r2SCAN with HSE06 band edges predicts that Se on N's site in Si2CN4 (space group Aea2) (on the 8b site with 1 C neighbours at a mean 1.21 Å, with the pure elements as reservoirs) (remark: not converged with the cell's size; not checked against measurements) has a formation energy with Fermi level in mid gap of 3.07 eV and a most stable charge with Fermi level in mid gap of 0.00 e. r2SCAN on r2SCAN+rVV10 geometries gives a surface Rh atom (bonded to 9 Rh, and to 2 C of the adsorbate; 0.2 Å above the adsorbate-free surface's top heavy atom) beside intact adsorbed dicobalt hexacarbonyl tert-butylacetylene on clean Rh(111) (coverage = 1.01/nm2) (remark: partly dissociated, with a bond stretched by over 18%; at best metastable, as a reacted form is lower) a Bader charge of Rh (ground state) of 0.08 e and a Bader charge of Rh (with the core hole, counting its charge) of -0.04 e. r2SCAN+rVV10 predicts that antipolar orthorhombic (Pbca) HfO2 with Y on 9.38% of the cation sites and P on 9.38% of the cation sites (stress-free, one quasi-random Hf26Y3P3O64 cell) has a mean Bader charge of Y of 2.27 e, a mean Bader charge of Hf of 2.72 e, a mean Bader charge of P of 3.86 e and a mean Bader charge of O of -1.39 e. r²SCAN predicts that a Zn atom (neighbours O at 1.92, 1.96 and 2.31 Å; H at 1.62 Å; nearest metal Zn at 2.92 Å; 1.62 Å from the defect) at an O vacancy holding one H (charge -1; as H on metal; the missing O was bonded to 4 Zn; nearest metals Zn at 1.8 Å, Zn at 1.8 Å, Zn at 2.0 Å, Zn at 2.2 Å and Ga at 3.1 Å) in a-Ga-Zn-O (cation ratio Ga:Zn = 1:2) (remark: not checked against measurements; a learned potential made the glass; it may ionize in a larger cell; metals trap two of the electrons, and in HSE06 such forms are almost never as stable as charge +1; without the cell's charged background, about 0.2 eV higher per unit of positive charge; with the core hole its sign may differ) has an initial-state Zn 1s binding-energy shift (relative to its element's mean in the defect-free film) of 0.82 eV and an initial-state Zn 1s binding-energy shift (relative to the same atom without the defect) of 0.82 eV. LAK ΔSCF on r2SCAN geometries gives an O atom (bonded to 1 Hf at 2.04 Å and 2 Zr at 2.15 to 2.16 Å; 3.3 Å from the defect's centre; 3.6 Å into the orthorhombic Hf0.5Zr0.5O2 from the electrode's outer plane that the polarization points towards) at an O vacancy (2.0 Å into the orthorhombic Hf0.5Zr0.5O2 from the electrode's outer plane that the polarization points towards) in a stack of Hf0.5Zr0.5O2 (orthorhombic) between two W(001) contacts (remark: atoms' shifts narrowly missed their lab check; one small model of the interface) a core-level O 1s binding-energy shift (relative to the same atom without the defect) of -0.42 eV. r2SCAN+rVV10 gives a single Au adatom on Ti(0001) under 1.5% of biaxial tension (remark: not checked against measurements) a hopping diffusion barrier in the easiest direction of 0.114 eV. binary-encounter-Bethe (BEB) theory on G0W0 levels//ωB97X-D3(BJ) predicts that gaseous GeH3(NEtMe) (name: (ethylmethylamino)germane) (remark: this method missed its lab check) has a peak total electron-impact ionization cross section of 16.1 Å². r²SCAN predicts that a pair of substitutional manganese (replacing cobalt) and interstitial nitrogen atoms in cobalt (space group Fm-3m) (108-site cell, d_pair = 3.07 Å, 3 host neighbors in common, CN(N–Co) = 6) has a change in the relaxation volume on pairing of 0.0 Å³, a largest displacement of a host atom of 0.12 Å, a Bader charge of Mn of 0.51 e, a shortest Mn-Co distance of 2.51 Å, a displacement of Mn off the lattice site of 0.03 Å and a Bader charge of N of -1.21 e. DD-PBE0 on HSE06 geometries predicts that a nearest-neighbor P(Si)–C(Si) pair in 4H-silicon carbide (4H polytype, charge 0, spin 1/2, on the quasi-cubic site of Si and the quasi-cubic site of Si, about C1 symmetry, nucleus: Si with 4 C at 1.88 to 1.90 Å, 2.67 Å from the atom with the most spin) (remark: this charge is never the stable one; the isotropic part lacks core polarization) has an isotropic ²⁹Si hyperfine coupling a of -48.6 MHz and an axial ²⁹Si hyperfine coupling b (A∥ = a + 2b) of -2.99 MHz. r2SCAN+rVV10 predicts that a single P adatom on monolayer WSe2 has a distance to the nearest Se atom (at its lowest site) of 2.18 Å, a height above the clean surface's outermost atom (at its lowest site) of 2.12 Å, a Bader charge (at its lowest site) of 0.02 e and a magnitude of its Hirshfeld spin moment (at its lowest site) of 0.80 μB. r2SCAN with half a core hole gives an O atom (neighbours Zn at 1.90 Å (which has 4 O), Zn at 2.01 Å (4 O), Zn at 2.03 Å (4 O), In at 2.29 Å (5 O); 3.36 Å from the defect) at an O vacancy (charge +2; the missing O was bonded to 2 In and 2 Zn; nearest metals In at 2.1 Å, Zn at 2.4 Å, In at 2.6 Å, Zn at 2.8 Å and Zn at 2.8 Å) in amorphous 5:1:3 indium-gallium-zinc oxide (broadening = 1 eV, energy calibrated to expt. ZnO peak) (remark: such values missed their lab check; a learned potential made the glass; includes a lasting rearrangement of the glass) an onset of the O K-edge absorption (where the cross-section reaches 0.25 Mb) of 531.54 eV, a centroid of the O K-edge absorption (over 528 to 548 eV) of 538.73 eV, a peak energy of the O K-edge absorption (1st of 4 peaks) of 533.7 eV, a peak energy of the O K-edge absorption (2nd of 4 peaks) of 536.8 eV, a peak energy of the O K-edge absorption (3rd of 4 peaks) of 542.7 eV and a peak energy of the O K-edge absorption (4th of 4 peaks) of 546.6 eV. HSE06 ΔSCF on r2SCAN+rVV10 geometries predicts that an N atom (in a molecule with no bond to the surface; bonded to 2 C and Hf; accepting an H bond from N; one of 4 alike) of intact adsorbed Hf(NMe2)4 on β-Si3N4(0001) with 6.0 NH2 and 6.0 NH per nm² (coverage 0.67 per nm²) (remark: its lab check passed, but had no case like this) has a core-level N 1s binding energy (from the vacuum level of the adsorbate-free surface, calibrated to one measured line) of 402.31 eV and a core-level N 1s binding-energy shift (relative to the substrate's own line) of 1.87 eV. HSE06 predicts that the C interstitial near the Al2O3/4H-SiC(0001) interface (0.6 Å into the amorphous Al2O3 from interface 2, the C face, (000-1), of 4H-SiC against Al2O3, bonded to 1 C + 1 O at charge +2, bonded to 1 Al + 1 C + 1 O at charge -4, Fermi level at the VBM of 4H-SiC, against graphite) (remark: one site in one model; includes a wider rearrangement of the stack; not converged with the cell's size; not checked against measurements) has a formation energy (charge -2) of 4.05 eV, a formation energy (charge -3) of 6.18 eV and a formation energy (charge -4) of 7.67 eV. rev-vdW-DF2 gives a bilayer of α-In2Se3-type Al2Te3 (fourfold side down) in AbBcA CaAbC stacking (stacking written from the bottom layer up, anion sites capitalized) (remark: not checked against measurements; rough, as the gap is nearly or fully closed) an electrostatic potential step (vacuum above minus below) of -2068.4 mV, an interlayer shear mode of rigid layers of 11.3 cm-1 and an interlayer breathing mode of rigid layers of 21.4 cm-1. harmonic transition-state theory on optB88-vdW//rev-vdW-DF2 predicts that the reaction Ni(CH2CHCH2)(Cp)* → Ni(CH2CHCH)(Cp)* + H* on Si-terminated NiSi2(111) precovered with 5.2 CH2CHCH2 per nm² (simulation cell of 1.15 nm² in the surface plane) (remark: the same calculation in rev-vdW-DF2 missed its lab check on clean surfaces' barriers; the surface itself rearranges; the layer rearranges into a lower form than its reference; the layer has a lower arrangement that the search missed; counts from the reactant's rearranged layer; the top may be too high, as its layer is in a higher form than the reactant's; the search may have missed a lower arrangement of the layer; may be too fast, as any rise to the separated fragments isn't counted) has a log10 of the forward rate constant in s⁻¹ (200 °C) of -7.7, a log10 of the forward rate constant in s⁻¹ (300 °C) of -4.2 and a log10 of the forward rate constant in s⁻¹ (400 °C) of -1.8. rev-vdW-DF2 gives the band of the O-H stretch of weakly hydrogen-bonded OH bonded to Si (the 2nd highest in wavenumber of 3 such; one mode per cell) at the reacting site after the step Hf-O-H* + ZrCl4 → Hf-O-ZrCl3* + HCl (earlier: HfCl4 binds at O-H and loses Cl as HCl, then H2O replaces the grafted group's Cl with OH, releasing HCl (three times)) on (101) surface of α-cristobalite SiO2 with 4.9 Q³ silanols/nm² (lateral cell size 1.6 nm²) (remark: the product may have lower forms) a mean length of the stretching bonds of 0.979 Å. RPBE//rev-vdW-DF2 gives the reaction Si2H6* → 2 SiH3* on Si-terminated CoSi2(111) precovered with 1.3 iPr-amd per nm² (1.49 nm² cell, iPr-amd: N,N'-diisopropylacetamidinate) (remark: the reactant is unbound in this method, so this means little) an activation barrier from the adsorbed reactant of 2.17 eV. r²SCAN predicts that interstitial Ar in zinc-blende BP (space group F-43m) has a Bader charge of the Ar atom (defect charge +1) of -0.19 e and a Bader charge of the Ar atom (defect charge 0) of -0.12 e. DD-r2SCAN gives S on Si's site next to Sb on Si's site in diamond cubic Si (space group Fd-3m) (net spin 0 μB at charge +1 and 1 μB at charge 0) (remark: it has rearranged away from the named sites; such values missed their lab check) a vertical emission energy if radiative (electron capture at charge +1) of 0.11 eV, a vertical photoionization energy (electron release from charge 0) of 0.18 eV, a vertical emission energy if radiative (hole capture at charge 0) of 0.97 eV and a vertical photoionization energy (hole release from charge +1) of 1.04 eV. r2SCAN+rVV10 predicts that the band of the bend of OH bonded to two Hf (the 2nd highest in wavenumber of 4 such; 2 modes per cell) at the reacting site after the step (O)2HfCl2* + H2O → (O)2HfCl(OH)* + HCl (earlier: HfCl4 binds at O-H and loses Cl as HCl, then the grafted group loses Cl as HCl to another O-H) on hydroxylated m-HfO2(-111) with 2.3 terminal and 2.3 bridging OH groups per nm² (lateral cell size 1.3 nm²) (remark: such values missed their lab check in r2SCAN+rVV10; the product may have lower forms) has a harmonic wavenumber (intensity-weighted mean) of 928 cm-1 and a harmonic wavenumber with D in place of H of 674 cm-1. r2SCAN ΔSCF on r2SCAN+rVV10 geometries predicts that a surface Ge atom (bonded to H and 2 Ge, and to C of the adsorbate; 0.1 Å above the adsorbate-free surface's top heavy atom) beside reacted C2H2 (inserted into a surface Ge-Si bond) on Si0.5Ge0.5(100)-(2×1):H with one H per dimer atom (coverage = 0.82/nm2) (remark: one random arrangement of the alloy; a 3p hole stands in for the 3d one; other products may be lower) has a core-level Ge 3d5/2 binding energy (from the vacuum level of the adsorbate-free surface, calibrated to one measured line) of 34.04 eV, a core-level Ge 3d5/2 binding-energy shift (relative to the substrate's own line) of 0.41 eV, an initial-state part of the Ge 3d5/2 shift (relative to the substrate's own line) of 0.05 eV and a final-state (screening) part of the Ge 3d5/2 shift (relative to the substrate's own line) of 0.36 eV. r²SCAN predicts that an O atom (neighbours Zn at 1.92 Å (which has 4 O), Zn at 2.00 Å (5 O), In at 2.09 Å (5 O), Zn at 2.16 Å (6 O)) in a-In-Zn-O (cation ratio In:Zn = 1:1) (quenched, defect-free, sample ID 6) (remark: not checked against measurements; a learned potential made the glass) has an initial-state O 1s binding-energy shift (relative to its element's mean in the defect-free film) of -0.29 eV. r²SCAN gives an O atom (bonded to 3 In; to 4 In without the defect; 3.26 Å from the defect) at an O vacancy with one H 3.7 Å away (charge -1; as H on metal; the missing O was bonded to 3 In; the metals nearest to the vacant site are In at 1.9 Å, In at 2.0 Å, In at 2.4 Å, In at 2.7 Å and Zn at 4.0 Å) in a-In-Zn-O (cation ratio In:Zn = 5:1) (remark: such values missed their lab check; a learned potential made the glass; the structure isn't a minimum in HSE06; it may ionize in a larger cell; metals trap two of the electrons, and in HSE06 such forms are almost never as stable as charge +1; the sign means little, as η is near 1) a quadrupole coupling C_Q of ¹⁷O of -4.70 MHz and a field-gradient asymmetry η of 0.91. r2SCAN molecular dynamics gives the recoil ejection of S from the surface of initially bare Mo(110), then modified (added S: 14.3 per nm²) (kick along the outward normal to the S atom, which has 1 S-Mo bond to the surface and is outermost, 0.84 nm² cell at 0 K, one trajectory after a recoil of 6.231 eV) a kinetic energy of the S along the normal (at 127.18 fs) of 0.26 eV.